DFT results

IGZO (InGaZnO4) [P2/m], complex formed by a substitutional Mg impurity at the Zn site and a Zn-site vacancy (Mg_Zn–V_Zn), no cation disorder, net spin moment per supercell 1 μB in charge state +1 and 0 μB in charge state 0 by HSE06 (remark: one charge is never the lowest (negative U); such barriers missed their lab check, and real ones can be far lower) → classical capture barrier from the configuration-coordinate curves (electron capture at charge +1) 0.00 eV, Marcus capture barrier (electron capture at charge +1) 0.02 eV, classical capture barrier from the configuration-coordinate curves (hole capture at charge 0) 0.00 eV, Marcus capture barrier (hole capture at charge 0) 0.00 eV
reaction MoCpN* + H* → MoN* + CpH* on Mo/N-terminated β-Mo2N(001) by RPBE//rev-vdW-DF2 (remark: only an estimate, as no saddle converged) → activation barrier from the separately adsorbed reactants 3.01 eV
clean Ru(0001), band of the skeletal bend at O bonded to Al, C and Ru (mixed with the rock of CH3 bonded to C; the higher in wavenumber of 2 such; one mode per cell) at the reacting site after the step AlMe2(OiPr) → AlMe(OiPr)* + Me*, cell area 1.0 nm² by rev-vdW-DF2 (remark: not checked against measurements; the product may have lower forms) → infrared intensity (per cell, field normal to the surface) 2.8 km/mol
the aqueous cleavage of the Si-O bond of Si(OSiH3)2(OH)-OH (a cluster model of SiO2) by water, 3 further explicit waters, in pure water, associative path by ωB97M-V/SMD//B3LYP-D4 (remark: this method missed its lab check) → electronic energy of the third intermediate relative to the separated reactants (adduct) -9.4 kJ/mol, electronic energy of the fourth transition state relative to the separated reactants (Si-O breaks) -4.3 kJ/mol, electronic energy of the product complex relative to the separated reactants -42.3 kJ/mol